DFT results

When a C atom (bonded to H and 2 O) of intact adsorbed HCOOH on amino-functionalized (001) facet of monoclinic-phase HfO₂, carrying 3.8 NH₂ bridges and 3.8 OH bridges per nm² (coverage = 0.95/nm2) is calculated with PBEsol ΔSCF on r²SCAN+rVV10 geometries (remark: its lab check passed, but had no case like this; the surface is metastable, as it has a lower form; at best metastable, as a reacted form is lower; less sure, as electrons probably drifted into a level that the hole pulls down), the C 1s core-level binding energy (CLBE, from the surface's pre-adsorption vacuum level, aligned to one measured peak) is 293.69 eV.
We ran PBEsol ΔSCF on r²SCAN+rVV10 geometries on a C atom (in C4H12N, which has no bond to the surface; bonded to 2 H, N and C; one of 2 alike) of reacted HNEt2 (turned into C4H12N (with H from the slab, with no bond to the surface)) on α-quartz SiO2(0001) with 9.7 geminal silanols per nm² (coverage 0.70 per nm²) (remark: its lab check passed, but had no case like this; other products may be lower) and found that its C 1s core-level binding energy (CLBE, from the surface's pre-adsorption vacuum level, aligned to one measured peak) is 292.41 eV.
We ran r²SCAN ΔSCF on r²SCAN+rVV10 geometries on a C atom (in a molecule with no bond to the surface; bonded to 3 H and N; one of 4 alike) of intact adsorbed Zr(NEtMe)4 on NH₂/NH-terminated β-Si₃N₄(0001) with 6.0 NH₂ nm⁻² and 6.0 NH nm⁻² (coverage = 0.67/nm2) (remark: its lab check passed, but had no case like this) and found that its C 1s core-level binding energy (CLBE, from the surface's pre-adsorption vacuum level, aligned to one measured peak) is 289.67 eV.